First-principles data

When an O atom (bonded to 4 In; 3.14 Å from the defect) at an O vacancy with one H 2.3 Å away (charge -1; as H on metal; the missing O was bonded to 1 In and 2 Zn; the metals nearest to the vacant site are Zn at 1.5 Å, Zn at 1.6 Å, In at 1.8 Å, In at 3.0 Å and In at 3.7 Å) in a-In-Zn-O (cation ratio In:Zn = 5:1) is calculated with DFT-r2SCAN (remark: not checked against measurements; a learned potential made the glass; it may ionize in a larger cell; metals trap two of the electrons, and in HSE06 such forms are almost never as stable as charge +1; without the cell's charged background, about 0.2 eV higher per unit of positive charge; with the core hole its sign may differ), the initial-state oxygen 1s core-electron binding energy minus its mean value in the film without defects is 0.29 eV and the defect-induced initial-state shift in the O 1s binding energy of the same atom is -0.03 eV. We ran DFT-r2SCAN on an O atom (bonded to 2 Ga and 1 Zn; 2.90 Å from the defect) at an O vacancy (charge 0; the missing O was bonded to 2 Ga and 1 Zn; nearest metals Ga at 1.5 Å, Ga at 1.7 Å, Zn at 2.0 Å, Zn at 3.5 Å and Ga at 3.6 Å) in a-In–Ga–Zn–O with cation ratio In:Ga:Zn = 1:1:2 (remark: not checked against measurements; a learned potential made the glass; with the core hole its sign may differ) and found that its initial-state oxygen 1s core-electron binding energy minus its mean value in the film without defects is 0.10 eV and its defect-induced initial-state shift in the O 1s binding energy of the same atom is 0.06 eV. When an O atom (bonded to 1 In, 1 Ga and 1 Zn; 3.28 Å from the defect) at interstitial H (charge -1; as H on metal; nearest metals Zn at 1.6 Å, Zn at 1.8 Å, Zn at 3.0 Å, Zn at 3.6 Å and Ga at 3.7 Å) in a-In–Ga–Zn–O with cation ratio In:Ga:Zn = 3:1:2 is calculated with DFT-r2SCAN (remark: not checked against measurements; a learned potential made the glass; usually not the lowest form at this charge; includes a lasting rearrangement of the glass; without the cell's charged background, about 0.2 eV higher per unit of positive charge; with the core hole its sign may differ), the initial-state oxygen 1s core-electron binding energy minus its mean value in the film without defects is 0.11 eV and the defect-induced initial-state shift in the O 1s binding energy of the same atom is -0.03 eV. We ran DFT-r2SCAN on an O atom (bonded to 4 Zn; 3.82 Å from the defect) at interstitial H (charge -1; as a hydroxyl; nearest metals Zn at 2.5 Å, Ga at 2.7 Å, Zn at 2.7 Å, In at 2.9 Å and In at 2.9 Å) in a-In–Ga–Zn–O with cation ratio In:Ga:Zn = 2:1:3 (remark: not checked against measurements; a learned potential made the glass; it may ionize in a larger cell; metals trap two of the electrons, and in HSE06 such forms are almost never as stable as charge +1; includes a lasting rearrangement of the glass; without the cell's charged background, about 0.2 eV higher per unit of positive charge; with the core hole its sign may differ) and found that its initial-state oxygen 1s core-electron binding energy minus its mean value in the film without defects is 0.04 eV and its defect-induced initial-state shift in the O 1s binding energy of the same atom is 0.35 eV. When an O atom (of a hydroxyl; neighbours Ga at 1.89 Å (which has 4 O), Ga at 2.00 Å (4 O); H at 1.035 Å; 1.03 Å from the defect) at an O vacancy holding two H (charge +2; as one H on metal and a hydroxyl; the missing O was bonded to 3 Ga; nearest metals Ga at 1.8 Å, Ga at 1.8 Å, Ga at 2.3 Å, Ga at 2.9 Å and Ga at 3.3 Å) in Ga₂O₃ in the amorphous phase is calculated with DFT-r2SCAN (remark: not checked against measurements; a learned potential made the glass; without the cell's charged background, about 0.2 eV higher per unit of positive charge; with the core hole its sign may differ), the initial-state oxygen 1s core-electron binding energy minus its mean value in the film without defects is 0.53 eV and the defect-induced initial-state shift in the O 1s binding energy of the same atom is 1.20 eV. When an O atom (bonded to 2 In and 1 Ga; 2.52 Å from the defect) at an O vacancy holding two H (charge +2; as one H on metal and a hydroxyl; the missing O was bonded to 3 In and 1 Ga; nearest metals In at 2.0 Å, In at 2.2 Å, Ga at 2.4 Å, In at 2.8 Å and In at 3.8 Å) in amorphous In-Ga oxide (In:Ga = 1:1) is calculated with DFT-r2SCAN (remark: not checked against measurements; a learned potential made the glass; without the cell's charged background, about 0.2 eV higher per unit of positive charge; with the core hole its sign may differ), the initial-state oxygen 1s core-electron binding energy minus its mean value in the film without defects is -0.05 eV and the defect-induced initial-state shift in the O 1s binding energy of the same atom is 0.11 eV. When an O atom (bonded to 3 In; 2.75 Å from the defect) at an O vacancy holding two H (charge +2; as one H on metal and a hydroxyl; the missing O was bonded to 4 In; nearest metals In at 2.2 Å, In at 2.2 Å, In at 2.2 Å, In at 2.7 Å and In at 3.8 Å) in a-In-Ga-O (cation ratio In:Ga = 3:1) is calculated with DFT-r2SCAN (remark: not checked against measurements; a learned potential made the glass; without the cell's charged background, about 0.2 eV higher per unit of positive charge; with the core hole its sign may differ), the initial-state oxygen 1s core-electron binding energy minus its mean value in the film without defects is -0.37 eV and the defect-induced initial-state shift in the O 1s binding energy of the same atom is 0.17 eV. We ran DFT-r2SCAN on an O atom (bonded to 3 Ga; 3.58 Å from the defect) at an O vacancy (charge +2; the missing O was bonded to 1 In and 2 Ga; nearest metals In at 2.3 Å, Ga at 2.5 Å, Ga at 2.9 Å, Ga at 3.1 Å and Ga at 3.3 Å) in a-In-Ga-O (cation ratio In:Ga = 1:5) (remark: not checked against measurements; a learned potential made the glass; includes a lasting rearrangement of the glass; without the cell's charged background, about 0.2 eV higher per unit of positive charge; with the core hole its sign may differ) and found that its initial-state oxygen 1s core-electron binding energy minus its mean value in the film without defects is 0.10 eV and its defect-induced initial-state shift in the O 1s binding energy of the same atom is -0.53 eV.